DFT results

- zirconium diselenide (ZrSe2) (space group Pca21), neutral Se monovacancy (V_Se) (3-fold site), supercell size: 24 atoms, chemical potential limit: Se-rich: DFT (PBEsol) formation energy 2.96 eV
- rhombohedral B4C (space group R-3m), neutral B vacancy (next to 6 B), 30-atom cell, C-rich: DFT (r2SCAN) (remark: doubtful: it includes the strain energy of another functional's geometry) formation energy 5.20 eV
- GeSi5 (space group P2/m), neutral H interstitial, 24-atom cell, Si-rich: DFT (PBE) formation energy 1.43 eV
- SnGe3Si2N8 (space group Pm), neutral N monovacancy (V_N) (site 8 of 8), relative to the pure elements, supercell of 28 atoms: DFT (LDA) (remark: doubtful: it includes the strain energy of another functional's geometry) formation energy 2.66 eV